Calculations on the (100) ordered Cs0.2Rb0.8Br surface (Immm) (9.8 Å film) with HSE12s yield a theoretical smallest direct gap of 4.882 eV.
With r²SCAN, we obtain for the (100) surface of Co4Pt3 (I4/mmm) (4.0 Å film) a mean distance to the nearest neighbour of 2.416 Å, a distance between the film's outermost nuclei of 3.529 Å and a shortest distance between two atoms of 2.174 Å.
Calculations on the (110) surface of CsKPdH2 (I4mm) (12.0 Å film) with WC (remark: doubtful: it includes the strain energy of another functional's geometry) yield a surface energy of 0.17 J/m2.
With GGA-PBEsol, we obtain for Ta2Mn3Ni (P63/mmc) a formation energy of -0.30 eV/atom.
Calculations on the (010) La2OS2 surface (Cmc21) (7.6 Å film) with SevenNet-l3i5 (machine-learned potential) yield a surface energy of 0.75 J/m2.
With HSE, we obtain for an Al atom occupying an In lattice site (Al_{In}) (site 6 of 6) in In6GaAs7 (Cm) (1 in 18) a substitution energy of -0.50 eV.
Calculations on a Fe atom occupying a Pt lattice site (Fe_{Pt}) in L12 TiPt3 (Pm-3m) (1 in 24) with r²SCAN yield a lattice constant a of 3.912 Å, a mean distance from the doped site to its 12 nearest neighbours of 2.730 Å and a change in volume per atom of -0.646 %.
Calculations on an Ag atom occupying a Pt lattice site (Ag_{Pt}) in FeSi-type PtAl (1 in 16) with rev-vdW-DF2 (remark: doubtful: it includes the strain energy of another functional's geometry) yield a substitution energy of 1.61 eV.
With MGGAC, we obtain for a Sn atom occupying an Ir lattice site (Sn_{Ir}) in La5Ir2O12 (C2/m) (1 in 4) (remark: doubtful: a missing or small moment may come from starting with too little spin, or none) a density of states within about 0.4 eV of the Fermi level of 0.310 states/eV per atom.
With LDA, we obtain for neutral antisite Se on the S sublattice (Se_{S}) (next to 3 Sn) in TaSn2S2Se4 (P3m1) (36-atom cell) a density of states within about 0.4 eV of the Fermi level of 0.273 states/eV per atom.
Calculations on HfNiAl5 (P4/mmm) with r²SCAN yield a density of states within about 0.4 eV of the Fermi level of 0.358 states/eV per atom.
With TASK, we obtain for the (100) PbB2Se4 surface (I422) (11.1 Å film) an ionization potential of 5.76 eV.
Calculations on Pb4CdTe5 (Immm) with SCAN yield a theoretical band gap of 0.20 eV.
With GGA-PBEsol, we obtain for the (100) Ga2BN3 surface (Imm2) (5.9 Å film) an electron affinity of 3.52 eV.
With r2SCAN+SOC, we obtain for Pt4Cu3Al (C2/m) (remark: doubtful: it includes the strain energy of another functional's geometry) a formation energy of -0.45 eV/atom.
Calculations on a Pb atom occupying a Pd lattice site (Pb_{Pd}) in cubic PdSe2 (1 in 8) with GGA-PBEsol yield a substitution energy of 0.89 eV.
Calculations on a neutral Al vacancy (V_{Al}) (5-fold site) in La2CuGa4Al3 (P-4m2) (30-atom cell) with r2SCAN+rVV10 (remark: doubtful: the average over energy may be far from the value at the Fermi level itself, and can even change the other way) yield a density of states within about 0.4 eV of the Fermi level of 0.286 states/eV per atom.
Calculations on a Se atom occupying a N lattice site (Se_{N}) (next to 2 P) in Mg2PN3 (Cmc21) (1 in 18) with BEEF-vdW yield a net spin moment of the cell of 0.999 μB and a largest spin moment on one atom of 0.152 μB.
Calculations on a neutral Ag vacancy in Mg6Ag2Ga (P-3m1) (36-atom cell) with LDA yield a density of states within about 0.4 eV of the Fermi level of 0.297 states/eV per atom.
With GGA-PBEsol, we obtain for a S atom occupying an O lattice site (S_{O}) (next to 4 Eu) in Eu2Sn2O7 pyrochlore (1 in 28) a substitution energy of 4.65 eV.
With mBJ, we obtain for Ca3MgS2O2 (Cmmm) an electron effective mass of 0.54 m_e.
With PET-OMat-S (machine-learned potential), we obtain for La2FeSnO6 (R-3) (remark: not the ground state) a lowest optical phonon at the zone centre (negative if imaginary) of -33.05 cm⁻¹.
Calculations on ScTaCr4 (F-43m) with mBEEF yield a density of states within about 0.4 eV of the Fermi level of 0.657 states/eV per atom.
Calculations on a neutral Se self-interstitial (Se_{i}) in Zr2Pt3S5Se5 (P3m1) (45-atom cell) with r2SCAN+D3(BJ) yield a largest shift of a host atom of 1.181 Å.